DFT results

Lu6RuO12 in R-3, neutral Li interstitial, 38-atom cell; DFT-r2SCAN; largest shift of a host atom 0.182 Å
PbBi2O6 in P-31m; DFT-HSE06; volume 16 Å³ per atom
CaSnF6 in Fm-3m, (001) surface, 12.7 Å film; MS2; electron affinity 3.9 eV
In5Al3As8 in Cm, neutral As vacancy (site 5 of 8), 32-atom cell, from the pure elements; DFT-HSE06 (remark: doubtful: it includes the strain energy of another functional's geometry); defect formation energy 3.4 eV
lanthanum palladium copper germanide La2PdCuGe2 in P-6m2, neutral Ge vacancy (next to 3 Pd), periodic cell with 24 atoms; DFT-HSE06 (remark: doubtful: the cell's symmetry or starting geometry may have kept it from a lower structure); density of states within about 0.4 eV of the Fermi level 0.336 states/eV per atom
palladium silicide Pd4Si in P4/nbm; DFT-r2SCAN; lattice constant a 5.543 Å; lattice constant c 4.890 Å; density 10.03 g/cm³; mean distance to the nearest neighbour 2.412 Å; shortest distance between two atoms 2.412 Å [observed: Pd4Si (amorphous): density = 10.25 g/cm³]
intermetallic MgFeIr2(110) surface in Fm-3m, 8.5 Å slab; DFT-r2SCAN (remark: doubtful); work function 4.5 eV
Cd5SeTe4 in Cm, Te-site Cl (site 2 of 2), 1/12 substitution; DFT-r2SCAN; lattice constant a 7.925 Å; lattice constant b 22.96 Å; lattice constant c 4.577 Å; mean distance from the doped site to its 4 nearest neighbours 2.849 Å; change in volume per atom 0.349 %
intermetallic Ir4CoAl5(101) surface in P4/mmm, 11.6 Å slab; DFT-r2SCAN (remark: doubtful); surface energy 3.0 J/m²
indium cadmium titanium chloride InCdTiCl6 in P312, (11-20) facet, 6.6 Å slab; DFT-PBEsol; largest spin moment on one atom 0.747 μB
B2 CoFe in Pm-3m, Os substituting for Fe, 1 in 16; PBEsol+DMFT; largest lasting moment of a d shell in the paramagnet 2.441 μB; largest instantaneous moment of a d shell 2.699 μB
HfTi2Al2 in P4/mbm; MACE-MPA-0 (machine-learned potential); shear modulus (Hill average) 79.69 GPa; Young's modulus (Hill average) 201.2 GPa; elastic constant C11 252.4 GPa; elastic constant C12 96.60 GPa; elastic constant C13 100.0 GPa; elastic constant C33 184.9 GPa